We ran DFT-r2SCAN on B3 Ga7 (C2/m) and found that its V/N is 16.4 A^3/atom.
We ran r2SCAN+rVV10 on Ir2 Te6 W1 (Cm) and found that its V/N is 25.3 A^3/atom.
We ran r2SCAN+rVV10 on Ag3 La1 O5 Sn1 (P2₁) and found that its V/N is 15.7 A^3/atom.
When La1 Mg3 N3 (P6₃/mmc) is calculated with DFT-r2SCAN, the V/N is 14.3 A^3/atom.
We ran DFT-r2SCAN on CsBeVS3 (Cmcm) and found that its V/N is 22.1 A^3/atom.
When La3 Pb1 Ru1 (Pnma) is calculated with DFT-r2SCAN, the V/N is 30.9 A^3/atom.
We ran DFT-r2SCAN on Ba1 Mg1 Se6 Sn2 (C2/m) and found that its V/N is 28.8 A^3/atom.
We ran r2SCAN+rVV10 on In2 Sb1 Se5 (P3̄m1) and found that its V/N is 27.7 A^3/atom.
When Mg4Ni2GeO8 (I4/mmm) is calculated with DFT-r2SCAN, the V/N is 9.7 A^3/atom.
We ran DFT-r2SCAN on Au5 Sr1 Ti3 (Imma) and found that its V/N is 20.6 A^3/atom.
When Ca3TiO5 (P21/c) (no spin) is calculated with DFT-r2SCAN, the V/N is 13.2 A^3/atom.
When Al3SiBC4 (R3m) is calculated with DFT-r2SCAN, the V/N is 11.1 A^3/atom.
We ran DFT-r2SCAN on Ni4Pd5Au3 (P4/mmm) and found that its V/N is 14.2 A^3/atom.
We ran DFT-r2SCAN on Al1 N4 Sc3 (Pmn2₁) and found that its V/N is 11.5 A^3/atom.
We ran r2SCAN+U on F4 Ni1 V1 (P4̄2₁m) and found that its V/N is 11.8 A^3/atom.
When Mn3AlAs3 (Cm) is calculated with r2SCAN+rVV10, the V/N is 18.6 A^3/atom.
We ran r2SCAN+U+rVV10 on MoF₄ (molybdenum tetrafluoride) (Fdd2) and found that its V/N is 13.4 A^3/atom.
We ran r2SCAN+rVV10 on Lu1 Mo1 O3 (P1̄) and found that its V/N is 11.8 A^3/atom.
We ran DFT-r2SCAN on Ca1 Sn8 (P3̄m1) and found that its V/N is 33.8 A^3/atom.
We ran r2SCAN+rVV10 on PdScAlTe5 (P4/nmm) and found that its V/N is 26.3 A^3/atom.
We ran DFT-r2SCAN on HfNi3 (P63/mmc) and found that its V/N is 12.6 A^3/atom.
When Nb2 O5 Sr1 (R3m) is calculated with DFT-r2SCAN, the V/N is 12.6 A^3/atom.
When I1 O12 Sb1 Te2 (P1̄) is calculated with r2SCAN+rVV10, the V/N is 11.4 A^3/atom.
We ran r2SCAN+U on Ca1 Cr1 O6 Si2 (C2/c) and found that its V/N is 11.5 A^3/atom.
We ran r2SCAN+rVV10 on kawazulite (Bi₂Te₂Se) and found that its V/N is 33.1 A^3/atom.
We ran DFT-r2SCAN on Fe2 Mn1 S4 (Pmn2₁) and found that its V/N is 21.3 A^3/atom.
We ran r2SCAN+rVV10 on Sb1 Te4 Ti1 (P3) and found that its V/N is 31.0 A^3/atom.
We ran DFT-r2SCAN on Al2 Ca3 Co5 Si5 (I4mm) and found that its V/N is 15.5 A^3/atom.
When Ba2NiGe2P5 (C2/m) is calculated with DFT-r2SCAN, the V/N is 23.6 A^3/atom.
When CaZnOTe (P63mc) is calculated with DFT-r2SCAN, the V/N is 21.4 A^3/atom.
We ran optB86b-vdW on Cu3 Ru1 S8 (R3̄) and found that its V/N is 15.8 A^3/atom.
When Au1 In2 Zr2 (P4̄m2) is calculated with DFT-r2SCAN, the V/N is 22.7 A^3/atom.